Computed values

Calculations on Cu2HgSiSeS3 (Cm) with AMSET without the carriers' screening of phonons (r2SCAN's bands fitted to HSE06's, with spin-orbit coupling) yield a relative contribution of polar optical phonons to electron scattering in the pure crystal at 600 K of 94 %, an n-type power factor anisotropy at 600 K (AMSET, best-axis peak over worst-axis value at the same doping) of 1.7, an AMSET-calculated best-axis power factor (PF) at 600 K, maximized over electron concentration of 5.4 μW/(cm K²), a σ (AMSET, n_e = 10¹⁹ cm⁻³, T = 600 K) of 109 S/cm and an AMSET carrier mobility at an n-type doping level of 10¹⁹ cm⁻³ and T = 600 K of 68 cm2/V·s.
Calculations on ordered MoSe0.5S1.5 (P3m1) with AMSET without the carriers' screening of phonons (r2SCAN's bands fitted to HSE06's, with spin-orbit coupling) yield a relative contribution of polar optical phonons to electron scattering in the pure crystal at 600 K of 23 %, an n-type power factor anisotropy at 600 K (AMSET, best-axis peak over worst-axis value at the same doping) of 6.0, an AMSET-calculated best-axis power factor (PF) at 600 K, maximized over electron concentration of 61.9 μW/(cm K²), a σ (AMSET, n_e = 10¹⁹ cm⁻³, T = 600 K) of 131 S/cm and an AMSET carrier mobility at an n-type doping level of 10¹⁹ cm⁻³ and T = 600 K of 81 cm2/V·s.